formula & space group & case & functional & max. displacement of host atoms [Å] \\
\hline
willemite-II N$_4$Si$_3$ & - & neutral hydrogen in an interstitial position, 28-site supercell & DFT (LDA) & 0.091 \\
rhombohedral GeTe & - & neutral germanium self-interstitial, (0001)-oriented, in-plane biaxial strain of -1.6%, supercell size 32 atoms & DFT-PBEsol & 0.698 \\
scandium lead niobium oxide ScPb$_2$NbO$_6$ & Amm2 & neutral oxygen vacancy (next to 1 Nb), 30-site supercell & DFT-PBEsol & 0.444 \\
manganese selenide MnSe & P$\bar{3}$m1 & neutral oxygen in an interstitial position, 36-site supercell & DFT-PBEsol & 0.750 \\
spinel GeMg$_2$O$_4$ & - & neutral oxygen vacancy, 28-site supercell & DFT (r2SCAN) & 0.162 \\
Ge$_2$N$_4$Si & Pm & neutral germanium self-interstitial, 28-site supercell & DFT-PBEsol & 2.042 \\
rutile F$_2$Zn & P4$_2$/mnm & neutral oxygen in an interstitial position, 24-site supercell & DFT-PBEsol & 1.434 \\
ruthenium boride Ru$_2$B$_3$ & P6$_3$/mmc & neutral boron self-interstitial, 40-site supercell & DFT-PBE & 0.059 \\
Zr3TiO8 & I-42m & neutral H interstitial, 24-atom cell & DFT-PBEsol & 0.358 \\
Ag$_4$PSbSr & R3m & neutral antimony vacancy, 28-site supercell & DFT-PBEsol & 0.940 \\
CGe$_2$Si$_3$ & P3m1 & neutral fluorine in an interstitial position, 24-site supercell & DFT-PBEsol & 1.034 \\
BaTiSi3O9 & P-6c2 & neutral Ba interstitial, 28-atom cell & DFT (r2SCAN) & 0.126 \\